Computed values

Within DFT (LDA), ZrHfS₂Te₂ (Cm) (-1% (100) biaxial strain) is found to have a density of states N(E) averaged over approximately E_F ± 0.2 eV of 0.143 states/eV per atom.
Ba4Zn2BiAsSb2 (Pm) was studied in PET-MAD-S 1.6 (machine-learned potential), where its ΔH_f equals -1.01 eV atom⁻¹.
ordered NaBr₀.₅Cl₀.₅ (P4/nmm) (2/2 SL) was studied in hybrid DFT (HSE06), where its calculated band gap E_g equals 5.69 eV.
Within DFT-PBEsol, MoVTi₂N₂ (Imm2) (uniaxially strained by -2% along [001]) is found to have a calculated band gap E_g of 0.00 eV.
Within DFT (r2SCAN), Na2AgTlBr2Cl4 (P1) is found to have a directional harmonic mean hole mass ⟨1/m_h*⟩⁻¹ of 1.445 mₑ, a highest Γ-point phonon frequency of the simulation cell of 213.6 cm-1 and an E_mix (ref. Na₂AgTlCl₆ and Na₂AgTlBr₆, both R3) of 2.688 meV per atom.
Within DFT-PBEsol, Ga₄YBN₆ (P3m1) is found to have a ΔH_f of -0.53 eV atom⁻¹.
Within SevenNet-l3i5 (machine-learned potential), ordered Mg₀.₇₅Hg₀.₂₅Se (Cmmm) is found to have a shear modulus (VRH average) of 20.44 GPa, a Hill-averaged Young's modulus of 55.20 GPa, a ν (Hill average) of 0.350, a longitudinal sound speed in the polycrystalline material of 4.005 km s⁻¹, a polycrystalline transverse sound velocity of 1.921 km s⁻¹ and an elastic Debye temperature θ_D of 229.2 K.
Within DFT (r2SCAN), TaGa2Al (I-4m2) is found to have a ΔH_f of -0.29 eV atom⁻¹.
Within DFT (r2SCAN), Ga₆InP₇ (R3m) (at p = 4 GPa) is found to have a static k value of 11.2.
rutile VO₂ (P4₂/mnm) was studied in HSEsol, where its density of states N(E) averaged over approximately E_F ± 0.4 eV equals 0.043 states/eV per atom and its spin polarisation in the vicinity of the Fermi level equals 99.75 %.
TaCuAg₂Te₄ (P-42m) (at p = 1.5 GPa) was studied in DFT (r2SCAN), where its calculated lowest direct band-gap energy E_dir equals 1.776 eV.
In₂ScAg₃Se₆ (C2/m) was studied in DFT (r2SCAN), where its ΔH_f equals -0.68 eV atom⁻¹.